Q: What does vdW-DF-C09 give for a sheet of Sb4S3Te3 in Cm (1 layer) (remark: doubtful)?
A: The CBM depth below vacuum is 4.27 eV.

Task: estimate the PBEsol result for the (001) surface of ScGe in Cmcm, no. 63 (film thickness 5.6 Å).
Answer: E_surf 1.48 J/m^2

Q: What does LDA give for neutral V_C in Zr₄CN₃ in R3̄m, no. 166 (cell size N_atoms = 32)?
A: The DOS within ~0.4 eV of EF is 0.306 states/eV per atom.

Task: estimate the r2SCAN+rVV10 result for MoWTe4 in C2/m.
Answer: calculated min. direct gap 1.099 eV

Q: What does r²SCAN give for the (110) surface of Ta₂W₂Mo₃ in C2/m, no. 12 (film thickness 4.4 Å)?
A: The E_surf is 3.25 J/m^2.

Task: estimate the bond-order (force field) result for zinc blende CdSe.
Answer: ω_max(Γ) of the simulation cell 227.2 cm-1

Q: What does PBEsol give for In₃AlN₄ in Pm, no. 6?
A: The calculated bandgap is 0.26 eV.

Q: What does PBEsol give for the (112̄0) surface of Hg₂STe in R3m, no. 160 (film thickness 4.4 Å)?
A: The CBM depth below vacuum is 4.01 eV.